DFT results

DFT-HSE06 run on BiKO₂(100) surface [C2/c, #15], 12.8 Å thick finished: avg. NN distance r_NN = 2.206 Å, vertical distance between the film's topmost and bottommost nuclei = 11.69 Å, minimum nearest-neighbour distance = 2.052 Å
rev-vdW-DF2 run on tolbachite (CuCl₂) [C2/m, #12], atomically thin sheet, layer count 1 finished: avg. NN distance r_NN = 2.286 Å, thickness d from the bottommost to the topmost atom = 2.756 Å, a-axis length = 3.312 Å, unit cell dimension b = 6.834 Å
DFT-r2SCAN run on NiTlO₃(100) surface [Pnma, #62], 8.0 Å thick finished: avg. NN distance r_NN = 1.956 Å, vertical distance between the film's topmost and bottommost nuclei = 7.210 Å, minimum nearest-neighbour distance = 1.838 Å
DFT-r2SCAN run on AlAg₅La₆(010) surface [Cmmm, #65], 8.0 Å thick finished: avg. NN distance r_NN = 3.184 Å, vertical distance between the film's topmost and bottommost nuclei = 5.264 Å, minimum nearest-neighbour distance = 3.105 Å
DFT-HSE06 run on MoCuO₄-III(010) surface [P1̄, #2], 4.8 Å thick (remark: not the ground state) finished: avg. NN distance r_NN = 1.782 Å, vertical distance between the film's topmost and bottommost nuclei = 4.587 Å, minimum nearest-neighbour distance = 1.749 Å
r2SCAN+D3(BJ) run on TaTe₂ [P6̄m2, #187], atomically thin sheet, 2-layer slab finished: avg. NN distance r_NN = 2.792 Å, thickness d from the bottommost to the topmost atom = 10.54 Å, mean spacing of neighbouring layers = 6.906 Å
DFT-r2SCAN run on AgBS₂(001) surface [C2/c, #15], 11.6 Å thick finished: avg. NN distance r_NN = 1.997 Å, vertical distance between the film's topmost and bottommost nuclei = 10.69 Å, minimum nearest-neighbour distance = 1.736 Å
DFT-r2SCAN run on NiHf₃Ge₂(100) surface [Pnma, #62], 15.9 Å thick finished: avg. NN distance r_NN = 2.513 Å, vertical distance between the film's topmost and bottommost nuclei = 15.74 Å, minimum nearest-neighbour distance = 2.355 Å
DFT-PBEsol run on Al₅P₃As₂, slab cut parallel to the (010) plane, around 8 Å thick, {110} surface in the parent cubic setting, substitutional N on the outermost As sites finished: avg. NN distance r_NN = 2.190 Å, thickness d from the bottommost to the topmost atom = 6.151 Å, distance from a substituted site to the nearest host atom in the film = 1.858 Å
DFT-r2SCAN run on Cu₉Ag(110) surface [Pmmm, #47], 6.3 Å thick finished: avg. NN distance r_NN = 2.514 Å, vertical distance between the film's topmost and bottommost nuclei = 4.594 Å, minimum nearest-neighbour distance = 2.494 Å
DFT-HSE06 run on SrNa₂O₂(112̄0) surface [P3̄m1, #164], 11.2 Å thick finished: avg. NN distance r_NN = 2.319 Å, vertical distance between the film's topmost and bottommost nuclei = 9.546 Å, minimum nearest-neighbour distance = 2.206 Å
DFT-r2SCAN run on RhW(110) surface [P4/mmm, #123], 9.7 Å thick finished: avg. NN distance r_NN = 2.658 Å, vertical distance between the film's topmost and bottommost nuclei = 7.614 Å, minimum nearest-neighbour distance = 2.612 Å
DFT-PBEsol run on In₂La₆N, slab cut parallel to the (111) plane, thickness: approx. 12 Å, indexing: ordered cell, substitution: Fe for outermost In finished: avg. NN distance r_NN = 2.629 Å, thickness d from the bottommost to the topmost atom = 8.588 Å, distance from a substituted site to the nearest host atom in the film = 3.016 Å
DFT-r2SCAN run on Cu₃Ni₂Pt(112̄0) surface [P6̄m2, #187], 6.4 Å thick finished: avg. NN distance r_NN = 2.425 Å, vertical distance between the film's topmost and bottommost nuclei = 5.450 Å, minimum nearest-neighbour distance = 2.292 Å
DFT-PBEsol run on PdBaTe, slab cut parallel to the (110) plane, thickness: approx. 11 Å, indexing: ordered cell, substitution: Sr for outermost Ba finished: avg. NN distance r_NN = 2.824 Å, thickness d from the bottommost to the topmost atom = 10.12 Å, distance from a substituted site to the nearest host atom in the film = 3.191 Å
DFT-r2SCAN run on W₆Ti(112̄0) surface [R3̄, #148], 17.6 Å thick finished: avg. NN distance r_NN = 2.664 Å, vertical distance between the film's topmost and bottommost nuclei = 16.54 Å, minimum nearest-neighbour distance = 2.534 Å
DFT-r2SCAN run on Fe₄MoV₅(110) surface [P4/mmm, #123], 4.1 Å thick (remark: doubtful) finished: avg. NN distance r_NN = 2.427 Å, vertical distance between the film's topmost and bottommost nuclei = 2.144 Å, minimum nearest-neighbour distance = 2.406 Å
DFT-r2SCAN run on Ti2WAl [P4/mmm], (110) surface, 9.1 Å film finished: avg. NN distance r_NN = 2.690 Å, vertical distance between the film's topmost and bottommost nuclei = 7.001 Å, minimum nearest-neighbour distance = 2.610 Å
DFT-r2SCAN run on PtRuTa₂(001) surface [C2/m, #12], 4.8 Å thick finished: avg. NN distance r_NN = 2.634 Å, vertical distance between the film's topmost and bottommost nuclei = 2.839 Å, minimum nearest-neighbour distance = 2.591 Å
DFT-r2SCAN run on AlGaN₂(010) surface [Cm, #8], 6.3 Å thick finished: avg. NN distance r_NN = 1.838 Å, vertical distance between the film's topmost and bottommost nuclei = 4.797 Å, minimum nearest-neighbour distance = 1.781 Å
DFT-PBEsol run on IrCr(101) surface [P4/mmm, #123], 6.4 Å thick (remark: doubtful) finished: avg. NN distance r_NN = 2.551 Å, vertical distance between the film's topmost and bottommost nuclei = 4.163 Å, minimum nearest-neighbour distance = 2.547 Å
DFT-r2SCAN run on FeHf₄Si(101) surface [P4/mcc, #124], 4.1 Å thick finished: avg. NN distance r_NN = 2.467 Å, vertical distance between the film's topmost and bottommost nuclei = 2.562 Å, minimum nearest-neighbour distance = 2.330 Å
DFT-r2SCAN run on CaMgSc2Zn4 [R-3m], (10-10) surface, 6.8 Å film finished: avg. NN distance r_NN = 2.786 Å, vertical distance between the film's topmost and bottommost nuclei = 5.953 Å, minimum nearest-neighbour distance = 2.597 Å
DFT-HSE06 run on B4P3As [P3m1], (11-20) surface, 8.1 Å film finished: avg. NN distance r_NN = 1.922 Å, vertical distance between the film's topmost and bottommost nuclei = 6.962 Å, minimum nearest-neighbour distance = 1.856 Å
DFT-r2SCAN run on InPd₂Ti(101̄0) surface [P6₃/mmc, #194], 11.4 Å thick finished: avg. NN distance r_NN = 2.651 Å, vertical distance between the film's topmost and bottommost nuclei = 10.08 Å, minimum nearest-neighbour distance = 2.573 Å
DFT-r2SCAN run on InCuPd₂(100) surface [I4/mmm, #139], 10.1 Å thick finished: avg. NN distance r_NN = 2.684 Å, vertical distance between the film's topmost and bottommost nuclei = 8.476 Å, minimum nearest-neighbour distance = 2.652 Å
DFT-r2SCAN run on Ir₃Sc₂Y(110) surface [P4/mmm, #123], 9.1 Å thick finished: avg. NN distance r_NN = 2.748 Å, vertical distance between the film's topmost and bottommost nuclei = 7.494 Å, minimum nearest-neighbour distance = 2.668 Å
DFT-PBEsol run on florenskyite (FeTiP), (001) surface, 6.7 Å thick finished: avg. NN distance r_NN = 2.321 Å, vertical distance between the film's topmost and bottommost nuclei = 5.541 Å, minimum nearest-neighbour distance = 2.229 Å
r2SCAN+rVV10 run on MoSeTe [Imm2, #44], atomically thin sheet, 2-layer slab finished: avg. NN distance r_NN = 2.590 Å, thickness d from the bottommost to the topmost atom = 10.60 Å, mean spacing of neighbouring layers = 6.911 Å
DFT-PBEsol run on ScTbGe(001) surface [I4/mmm, #139], 7.7 Å thick finished: avg. NN distance r_NN = 2.936 Å, vertical distance between the film's topmost and bottommost nuclei = 5.306 Å, minimum nearest-neighbour distance = 2.887 Å
DFT-r2SCAN run on Ga₂ZnMgSr(100) surface [I4̄m2, #119], 4.4 Å thick finished: avg. NN distance r_NN = 2.680 Å, vertical distance between the film's topmost and bottommost nuclei = 3.666 Å, minimum nearest-neighbour distance = 2.487 Å
DFT-r2SCAN run on Al₂Cu₄Y(101) surface [I4/mmm, #139], 4.0 Å thick finished: avg. NN distance r_NN = 2.494 Å, vertical distance between the film's topmost and bottommost nuclei = 2.288 Å, minimum nearest-neighbour distance = 2.389 Å